Computed values

Ga1 Li4 O6 Sb1 (#5) was studied in r2SCAN, where its calculated E_gap equals 4.54 eV.